Computed values

With HSE06 hybrid DFT, we obtain for rhombohedral Pb3(AsO4)2 (R-3m) a calculated least direct gap of 4.40 eV. With r2SCAN meta-GGA, we obtain for trigonal CuZnS2 (P3m1) a formation energy of -0.61 eV/atom. With r2SCAN meta-GGA, we obtain for tetragonal LiAgO (I4/mmm) a calculated least direct gap of 2.06 eV. Calculations on 10^19.88 cm⁻³ Ga-doped germanium grown at a temperature of 800 °C with r2SCAN yield a log10 of the holes per cm³ of 19.88, an acceptor level of 0.00847 eV, a log10 of the solubility per cm³ of 20.88 and a supersaturation of -0.691 eV. With HSE06 hybrid DFT, we obtain for tetragonal LiLuO2 (I4_1/amd) a calculated band gap of 5.89 eV. With r2SCAN+rVV10, averaged at 300 K, we obtain for orthorhombic HfSnO4 (Pmmm) a mean hole mass of 1.81 mₑ. Calculations on rhombohedral NaInBr2 (R-3m) with r2SCAN+rVV10 yield a net magnetic moment of 0.00 μB/atom. With r2SCAN+rVV10, we obtain for dolomite-type BaTi(BO3)2 an electrons' least distance to the next band, among the states near their edge of 0.26 eV and a holes' least distance to the next band, among the states near their edge of 0.28 eV.